Computed values

According to DFT-r2SCAN, the (1 0 0) face of Nb2NiGe2 (C2/m) (17.1 Å thick film) has a mean NN distance of 2.454 Å, a film thickness measured between the outermost atomic centers of 16.54 Å and a minimum nearest-neighbour distance of 2.258 Å.
At the DFT-PBEsol level, the (10-11) face of Mn3Sb2 (R-3m) (4.5 Å thick film) (remark: doubtful) shows a mean NN distance of 2.503 Å, a film thickness measured between the outermost atomic centers of 3.854 Å and a minimum nearest-neighbour distance of 2.406 Å.